Computed values

With PBE+D3, we obtain for gaspéite (nickelous carbonate) (remark: D3 may have made this false; in its own antiferromagnetic order) a magnetic moment of 0.00 μB/atom.